Formula  Space group  Method  Remark  Static dielectric constant κ
Al4PAs3  Pm  DFT (PBEsol)  -  11.3
ZrSi2GeO8  P2/m  DFT (PBEsol)  -  18.4
ScBr2Cl  Pm  r²SCAN+D3(BJ)  -  6.7
Co4Ti4Sb3As  P-43m  DFT (PBE)  doubtful  31.8
SnZnMg3SiO8  R3m  DFT (PBEsol)  -  11.5
GaIn2B5N8  Pm  DFT (PBEsol)  doubtful  13.5
ThSiO4  I41/amd  r2SCAN meta-GGA  -  12.5
Zn2SiGeN4  P21  r2SCAN meta-GGA  -  9.3
NbTaY2O8  C2  DFT (PBE)  -  21.4
SnGeSi2O8  Cmm2  DFT (PBEsol)  -  14.3
Al4AsP3  P-43m  DFT-LDA  doubtful  10.7
CsRb3F4  Pm-3m  r2SCAN meta-GGA  -  7.3